DFT results

formula, symmetry, functional, calculated band gap [eV]
C₂₀H₁₇N₃, "P2₁, monoclinic", HSE06, 2.27
LiLaSiO₄ (lithium lanthanum orthosilicate), "P2₁/c, monoclinic", r²SCAN, 5.17